DFT results

When Tl4SnSe3 (space group I4/mcm) is calculated with r²SCAN+rVV10, the mean atomic volume is 28 Å³ per atom.
We ran r²SCAN on Sc7Sn3C2 (space group Cmmm) and found that its mean atomic volume is 19 Å³ per atom.
We ran r²SCAN on Au6ZnIn (space group P4/mmm) and found that its mean atomic volume is 18 Å³ per atom.
We ran r²SCAN+rVV10 on C12H11ClN4O (space group P-1) and found that its mean atomic volume is 10 Å³ per atom.